In the lab, ZrN (Fm-3m) shows a = 4.577 Å (fcc). Calculations on rock-salt zirconium(III) nitride [Fm$\bar{3}$m] with PBEsol yield a cell parameter a of 4.553 angstrom.